{"formula": "acetylacetone (enol) adsorbed on bare Si0.5Ge0.5(100), with buckled dimers (p(2×2))", "case": "associative (non-dissociative) adsorption at 0.82 nm⁻²", "xc": "r2SCAN+rVV10", "remark": "one random arrangement of the alloy", "shortest bond from adsorbate C to surface Ge [Å]": 2.04, "shortest bond from adsorbate O to surface Si [Å]": 1.70}